Formula & Space group & Method & Crystallographic density D$_{x}$ [g/cm^3] & E$_{compound}$ − E$_{competing}$ phases [meV/atom] & Cohesive energy [eV per atom] \\
\hline
MoZr$_{3}$N$_{6}$ & Ia$\bar{3}$, no. 206 & r2SCAN & 6.05 & 88 & 6.45 \\